First-principles data

crystal; case; theory; result
gaseous Mo(C5Me5)(NtBu)Cl2; from the crystal with space group P212121, 4 formula units per primitive cell; r2SCAN on an unrelaxed geometry taken from a crystal; energy of the S = 3/2 state relative to the S = 1/2 state 320 kJ/mol
gaseous Hf(C5H5)3; from the crystal with space group P63/m, 2 formula units per primitive cell; r2SCAN on an unrelaxed geometry taken from a crystal; energy of the S = 3/2 state relative to the S = 1/2 state 367 kJ/mol
gaseous Co(C12H20P)(acac) (C12H20P has SMILES CC(C)(C)c1ccc(C(C)(C)C)[p-]1); from the crystal with space group P-1, 2 formula units per primitive cell; r2SCAN on an unrelaxed geometry taken from a crystal; "energy of the S = 3/2 state relative to the S = 1/2 state 70 kJ/mol; energy of the S = 5/2 state relative to the S = 1/2 state 354 kJ/mol"